{"compound": "KNa2Cu2AgP2", "space_group": "C2/m, monoclinic", "method": "DD-r²SCANH with spin-orbit coupling", "excess of the least direct gap over the band gap by DD-r2SCANH [eV]": 0.05}
{"compound": "Sr7Zr(BO3)6", "space_group": "R-3, rhombohedral", "method": "DD-r²SCANH with spin-orbit coupling", "excess of the least direct gap over the band gap by DD-r2SCANH [eV]": 0.03}
{"compound": "MgSnF6", "space_group": "R-3", "method": "DD-r²SCANH with spin-orbit coupling", "excess of the least direct gap over the band gap by DD-r2SCANH [eV]": 0.00}
{"compound": "TiGe2O6", "space_group": "Pmn21", "method": "DD-r²SCANH with spin-orbit coupling", "excess of the least direct gap over the band gap by DD-r2SCANH [eV]": 0.00}
{"compound": "SrMg2Al2N4", "space_group": "P4/m", "method": "DD-r²SCANH with spin-orbit coupling", "excess of the least direct gap over the band gap by DD-r2SCANH [eV]": 0.29}
{"compound": "LiScS2", "space_group": "Pmmn", "method": "DD-r²SCANH", "excess of the least direct gap over the band gap by DD-r2SCANH [eV]": 0.05}
{"compound": "KBaBiWO6", "space_group": "P2_1/m, monoclinic", "method": "DD-r²SCANH with spin-orbit coupling", "excess of the least direct gap over the band gap by DD-r2SCANH [eV]": 0.02}
{"compound": "K2CuVSe4", "space_group": "Fddd", "method": "DD-r²SCANH with spin-orbit coupling", "excess of the least direct gap over the band gap by DD-r2SCANH [eV]": 0.30}
{"compound": "γ-P3N5", "space_group": "Imm2, orthorhombic", "method": "DD-r²SCANH", "excess of the least direct gap over the band gap by DD-r2SCANH [eV]": 0.68}
{"compound": "(XeF2)(TeF6)", "space_group": "R-3, rhombohedral", "method": "DD-r²SCANH with spin-orbit coupling", "excess of the least direct gap over the band gap by DD-r2SCANH [eV]": 0.08}
{"compound": "BeGa2Se4", "space_group": "I-4", "method": "DD-r²SCANH with spin-orbit coupling", "excess of the least direct gap over the band gap by DD-r2SCANH [eV]": 0.00}
{"compound": "Sn3Ge3N8", "space_group": "R-3m, rhombohedral", "method": "DD-r²SCANH with spin-orbit coupling", "excess of the least direct gap over the band gap by DD-r2SCANH [eV]": 0.00}
{"compound": "GaAl2Sb3", "space_group": "Pmn2_1, orthorhombic", "method": "DD-r²SCANH with spin-orbit coupling", "excess of the least direct gap over the band gap by DD-r2SCANH [eV]": 0.14}
{"compound": "NdAlO3", "space_group": "Imma", "method": "DD-r²SCANH", "remark": "4f levels left out", "excess of the least direct gap over the band gap by DD-r2SCANH [eV]": 0.05}
{"compound": "In2(CN2)3", "space_group": "R-3c, rhombohedral", "method": "DD-r²SCANH with spin-orbit coupling", "excess of the least direct gap over the band gap by DD-r2SCANH [eV]": 0.00}
{"compound": "sarcopside-type Mg3(PO4)2", "method": "DD-r²SCANH", "excess of the least direct gap over the band gap by DD-r2SCANH [eV]": 0.00}
{"compound": "Si3As2O9", "space_group": "I-43m, cubic", "method": "DD-r²SCANH with spin-orbit coupling", "excess of the least direct gap over the band gap by DD-r2SCANH [eV]": 0.00}
{"compound": "Al2Te3", "space_group": "Cmc2_1, orthorhombic", "method": "DD-r²SCANH with spin-orbit coupling", "excess of the least direct gap over the band gap by DD-r2SCANH [eV]": 0.32}
{"compound": "Bi4O7", "space_group": "P-1, triclinic", "method": "DD-r²SCANH with spin-orbit coupling", "excess of the least direct gap over the band gap by DD-r2SCANH [eV]": 0.15}
{"compound": "K2ZrO3", "space_group": "Pnma, orthorhombic", "method": "DD-r²SCANH with spin-orbit coupling", "excess of the least direct gap over the band gap by DD-r2SCANH [eV]": 0.00}
{"compound": "MgB16N16", "space_group": "P3m1, trigonal", "method": "DD-r²SCANH", "excess of the least direct gap over the band gap by DD-r2SCANH [eV]": 1.72}
{"compound": "RbCu3Se2", "space_group": "P-3m1", "method": "DD-r²SCANH with spin-orbit coupling", "excess of the least direct gap over the band gap by DD-r2SCANH [eV]": 0.23}
{"compound": "MgZnO2", "space_group": "Pna21", "method": "DD-r²SCANH with spin-orbit coupling", "excess of the least direct gap over the band gap by DD-r2SCANH [eV]": 0.00}
{"compound": "W2O3(BO3)2", "space_group": "R-3c, rhombohedral", "method": "DD-r²SCANH with spin-orbit coupling", "excess of the least direct gap over the band gap by DD-r2SCANH [eV]": 0.09}
{"compound": "LiTlAgInSe4", "space_group": "I-4, tetragonal", "method": "DD-r²SCANH with spin-orbit coupling", "excess of the least direct gap over the band gap by DD-r2SCANH [eV]": 0.00}
{"compound": "BeGeTeO6", "space_group": "P4_2nm, tetragonal", "method": "DD-r²SCANH with spin-orbit coupling", "excess of the least direct gap over the band gap by DD-r2SCANH [eV]": 0.00}
{"compound": "K2Cu2ThS4", "space_group": "C2/m, monoclinic", "method": "DD-r²SCANH with spin-orbit coupling", "excess of the least direct gap over the band gap by DD-r2SCANH [eV]": 0.00}
{"compound": "defect stannite CdIn2Te4", "method": "DD-r²SCANH with spin-orbit coupling", "excess of the least direct gap over the band gap by DD-r2SCANH [eV]": 0.00}
{"compound": "Li4Ag5CuCd4In8Ga2S24", "space_group": "P-4, tetragonal", "method": "DD-r²SCANH with spin-orbit coupling", "excess of the least direct gap over the band gap by DD-r2SCANH [eV]": 0.08}
{"compound": "OsSi2P4", "space_group": "Pc", "method": "DD-r²SCANH with spin-orbit coupling", "excess of the least direct gap over the band gap by DD-r2SCANH [eV]": 0.35}
{"compound": "Cd5ZnO6", "space_group": "C2/m, monoclinic", "method": "DD-r²SCANH with spin-orbit coupling", "excess of the least direct gap over the band gap by DD-r2SCANH [eV]": 0.03}
{"compound": "BaSnF6", "space_group": "R-3, rhombohedral", "method": "DD-r²SCANH with spin-orbit coupling", "excess of the least direct gap over the band gap by DD-r2SCANH [eV]": 0.02}